| compound | symmetry | method | formation energy [eV/atom] |
|---|---|---|---|
| orthorhombic Ag$_2$TeS | Pca2$_1$, No. 29 | DFT (PBE) | -0.01 |